crystal; space group; case; functional; d_max from Mo to its first coordination shell [Å]; mean transverse strain ε_trans [%]
orthorhombic ordered Ta₀.₂₅Nb₀.₇₅Mo; Pmmm; under uniaxial strain of +1.6% in the [010] direction; DFT (r2SCAN); 2.814; -0.550